DFT results

formula	space group	functional	remark	net magnetic moment μ [μB/atom]
HfTiCl4	P1, #1	r2SCAN+D4	-	0.11
Zr2Tc	I4/mmm, #139	r2SCAN	the magnetic order is undecided	0.00
NaCa4TlN2	P-6m2, #187	r2SCAN+rVV10	-	0.00
Li5BaHg2	R-3m, #166	r2SCAN	-	0.00
ReAlSi	Cm, #8	r2SCAN+rVV10	-	0.00
CaWN2	P63/mmc, #194	r2SCAN	-	0.00
Ga3(NH3)2Cl7	P1, #1	r2SCAN+D4	-	0.00
BaAl2S4	I422, #97	r2SCAN	-	0.00
SrSiH	R-3m	r2SCAN	-	0.00
H3AsO3	P-3, #147	r2SCAN+rVV10	-	0.00
YPS	P21/m, #11	r2SCAN+rVV10	-	0.00
CaAgF3	R-3	r2SCAN+rVV10	-	0.00
RbY2H6	I4/mmm, #139	r2SCAN	-	0.00
NaSnTa2S4	P3m1, #156	r2SCAN	-	0.00
Sb2O3	Ama2, #40	r2SCAN	-	0.00
CsClF2	Pnma, #62	HSE06	-	0.00